Simulation summary

With HSE06-D3(BJ)//r²SCAN+rVV10, we obtain for the etch step (*Si)GeBr3 + H(g) → *Si• + GeHBr3(g) (H• breaking the last Ge-Si back bond, from the Ge side) on Si(111), with one H on each top Si atom (1.15 nm² cell) (remark: not checked against measurements) an adsorption energy before reaction (negative if bound) of -0.01 eV and a reaction energy (from the separated reactants to the separated products) of -0.17 eV.
Calculations on the etch step (*O)2SiF2 + CHF3(g) → (*O)SiF3 + *OCHF2 (CHF3 breaking the Si-O back bond) on α-quartz SiO2(0001) with 9.7 geminal silanols per nm² (1.44 nm² cell) with r²SCAN+rVV10 (remark: not checked against measurements) yield an adsorption energy before reaction (negative if bound) of -0.36 eV, a reaction energy (from the separated reactants to the product) of 1.30 eV and a reaction energy (from the separated reactants to the product, at the best site found) of 0.67 eV.